DFT results

crystal & case & method & remark & gaseous product desorption energy [eV] \\
\hline
α-cristobalite SiO$_{2}$(101) slab with 4.9 single Si–OH groups per square nanometer of surface & reaction O-AlEt2* + H2 → O-AlHEt* + C2H6 (co-reactant's ligand exchange; following O-H* + AlEt3 → O-AlEt2* + C2H6; the grafted Al is bonded to one O and one OH of the surface), simulation cell of area 1.63 nm² & r2SCAN+rVV10 & not checked against measurements; includes a rearrangement after desorption & -0.36 \\